Simulation summary

r²SCAN ΔSCF on r²SCAN+rVV10 geometries predicts that a surface W atom (bonded to 10 W, and to N and Ta of the adsorbate; 0.1 Å above the adsorbate-free surface's top heavy atom) beside reacted Ta(NMe2)5 (split into C8H24N4Ta (on W) and C2H6N (on W)) on bare W(110) (coverage 0.88 per nm²) (remark: its lab check passed, but had no case like this; other products may be lower) has a W 4f7/2 binding energy (referenced to the Fermi level, calibrated to one measured line) of 31.16 eV, a W 4f7/2 binding energy shift relative to the substrate peak of -0.23 eV, a W 4f7/2 XPS shift due to initial-state effects, measured from the substrate's own peak of -0.12 eV and a final-state contribution to the W 4f7/2 core-level shift relative to the substrate peak of -0.11 eV.